Calculated properties

Task: estimate the r2SCAN+rVV10 result for tetragonal P42/nmc HfO2 co-doped with La on 6.25% of cation sites and F on 3.12% of anion sites (fully relaxed, single Hf30La2O62F2 SQS) (remark: the tetragonal cell is distorted, and is tetragonal only on average).
Answer: ECN of La 7.8, average bond length of La 2.420 angstrom, ECN of Hf 6.6, average bond length of Hf 2.135 angstrom, ECN of O 3.3 and average bond length of O 2.144 angstrom

Q: What does r2SCAN+rVV10 give for Hf0.5Zr0.5O2 in the tetragonal P42/nmc structure with La replacing 12.5% of the cations, charge-balanced by vacancies on 3.12% of the O sites (Hf14Zr14La4O62 SQS supercell, one configuration, matched to the polar phase's (001) plane at +2% biaxial strain, own lowest-energy orientation) (remark: the tetragonal cell is distorted, and is tetragonal only on average)?
A: The ECN of La is 7.5, the average bond length of La is 2.471 angstrom, the ECN of Hf is 6.4, the average bond length of Hf is 2.141 angstrom, the ECN of Zr is 6.3 and the average bond length of Zr is 2.151 angstrom.

Q: What does r2SCAN+rVV10 give for monoclinic La:ZrO2 (space group P21/c) with 12.5% La on the cation sublattice, 3.12% compensating vacancies on the O sublattice and sequential dopant filling of adjacent cation layers perpendicular to the polar phase's c axis (fully relaxed Zr28La4O62 supercell)?
A: The ECN of La is 7.1, the average bond length of La is 2.432 angstrom, the ECN of Zr is 6.4, the average bond length of Zr is 2.135 angstrom, the ECN of O is 3.2 and the average bond length of O is 2.150 angstrom.

Task: estimate the r2SCAN+rVV10 result for rutile-phase TiO2 containing 1 La and 1 Ta in place of Ti atoms per 8 formula units (most stable arrangement identified, P1 cell fully relaxed at 0 GPa) (remark: not checked against measurements; the rutile cell is partly reconstructed).
Answer: ECoN(La) 6, maximum displacement of lanthanum atoms from their ideal sites 0.27 angstrom, average Ta bond length 1.981 angstrom, minimum bond length around Ta 1.931 angstrom, ECoN(Ta) 5.9 and maximum displacement of tantalum atoms from their ideal sites 0.12 angstrom

Task: estimate the r2SCAN+rVV10 result for La,Nb co-doped antipolar orthorhombic Pbca ZrO2 with 6.25% La and 6.25% Nb on the cation sites (fully relaxed, single Zr28La2Nb2O64 SQS).
Answer: ECN of La 6.9, average bond length of La 2.379 angstrom, ECN of Zr 6.8, average bond length of Zr 2.151 angstrom, ECN of Nb 6.7 and average bond length of Nb 2.054 angstrom

Task: estimate the r2SCAN+rVV10 result for La-doped monoclinic ZrO2 (P21/c) with La on 6.25% of cation sites and charge-compensating vacancies on 1.56% of O sites (fully relaxed, single Zr30La2O63 SQS).
Answer: ECN of La 6.2, average bond length of La 2.365 angstrom, ECN of Zr 6.6, average bond length of Zr 2.143 angstrom, ECN of O 3.4 and average bond length of O 2.149 angstrom

Q: What does r2SCAN+rVV10 give for monoclinic (P21/c) HfO2 with La on 6.25% of the cation sites, Ce on 3.12% of the cation sites and compensating vacancies on 1.56% of the O sites (stress-free, one quasi-random Hf29La2CeO63 cell)?
A: The ECN of La is 6.6, the average bond length of La is 2.377 angstrom, the ECN of Hf is 6.6, the average bond length of Hf is 2.128 angstrom, the ECN of Ce is 6.3 and the average bond length of Ce is 2.264 angstrom.

Task: estimate the r2SCAN+rVV10 result for the antipolar Pbca polymorph of HfO2 co-substituted with lanthanum (6.25% of metal sites) and gadolinium (6.25% of metal sites) and compensated by oxygen vacancies (3.12% of oxygen sites) (fully relaxed, single Hf28La2Gd2O62 SQS).
Answer: ECN of La 6.4, average bond length of La 2.393 angstrom, ECN of Hf 6.6, average bond length of Hf 2.129 angstrom, ECN of Gd 6.6 and average bond length of Gd 2.313 angstrom

Task: estimate the r2SCAN+rVV10 result for polar orthorhombic (space group No. 29) ZrO2 co-substituted with La (6.25% of cation sites) and Gd (6.25% of cation sites) plus compensating O-site vacancies (3.12% of O sites) (fully relaxed, single Zr28La2Gd2O62 SQS) (remark: the polar phase is strongly distorted).
Answer: ECN of La 6.9, average bond length of La 2.416 angstrom, ECN of Zr 6.5, average bond length of Zr 2.141 angstrom, ECN of Gd 7.0 and average bond length of Gd 2.330 angstrom

Task: estimate the r2SCAN+rVV10 result for ZrO2 (polar orthorhombic, No. 29) doped with La and Mo on 6.25% and 3.12% of the cation sites respectively (fully relaxed, single Zr29La2MoO64 SQS).
Answer: ECN of La 6.8, average bond length of La 2.378 angstrom, ECN of Zr 6.6, average bond length of Zr 2.146 angstrom, ECN of Mo 5.4 and average bond length of Mo 1.929 angstrom

Task: estimate the r2SCAN+rVV10 result for tetragonal (P42/nmc) Hf0.5Zr0.5O2 with La on 6.25% of the cation sites, Ce on 3.12% of the cation sites and compensating vacancies on 1.56% of the O sites (stress-free, one quasi-random Zr15Hf14La2CeO63 cell).
Answer: ECN of La 7.8, average bond length of La 2.424 angstrom, ECN of Hf 6.5, average bond length of Hf 2.131 angstrom, ECN of Zr 6.8 and average bond length of Zr 2.164 angstrom

Task: estimate the r2SCAN+rVV10 result for lanthanum and fluorine co-doped monoclinic HfO2 (P21/c) with cation-site and anion-site dopant fractions of 12.5% and 6.25% respectively (fully relaxed, single Hf28La4O60F4 SQS).
Answer: ECN of La 6.8, average bond length of La 2.377 angstrom, ECN of Hf 6.6, average bond length of Hf 2.129 angstrom, ECN of O 3.3 and average bond length of O 2.141 angstrom

Q: What does r2SCAN+rVV10 give for perovskite CaTiO3 with 4 La for Ca and 4 Ga for Ti in 8 formula units (one quasi-random cell, stress-free, space group P1) (remark: not checked against measurements)?
A: The ECoN(La) is 8.6, the maximum displacement of lanthanum atoms from their ideal sites is 0.19 angstrom, the average Ti bond length is 1.949 angstrom, the minimum bond length around Ti is 1.875 angstrom, the ECoN(Ti) is 5.9 and the maximum displacement of titanium atoms from their ideal sites is 0.07 angstrom.

Task: estimate the r2SCAN+rVV10 result for HfO2 in the tetragonal P42/nmc structure with La replacing 6.25% of the cations, charge-balanced by vacancies on 1.56% of the O sites (Hf30La2O63 SQS supercell, one configuration, matched to the polar phase's (111) plane at +1% biaxial strain, own lowest-energy orientation) (remark: the tetragonal cell is distorted, and is tetragonal only on average).
Answer: ECN of La 7.7, average bond length of La 2.445 angstrom, ECN of Hf 6.6, average bond length of Hf 2.133 angstrom, ECN of O 3.3 and average bond length of O 2.143 angstrom

Q: What does r2SCAN+rVV10 give for (La, Al) co-substituted perovskite SrTiO3 (1 La on Sr sites and 1 Al on Ti sites per 4 formula units) ((001) film, biaxial strain ε = 0%, minimum-energy configuration among those sampled, P1) (remark: not checked against measurements; for one orientation of the dopants)?
A: The ECoN(La) is 11.0, the maximum displacement of lanthanum atoms from their ideal sites is 0.09 angstrom, the average Ti bond length is 1.950 angstrom, the minimum bond length around Ti is 1.924 angstrom, the ECoN(Ti) is 6 and the maximum displacement of titanium atoms from their ideal sites is 0.03 angstrom.